DFT results

GeF2 [Pnma, no. 62], under biaxial strain of +3% in the (010) plane | PBE+D3(BJ) | calculated Eg: 4.15 eV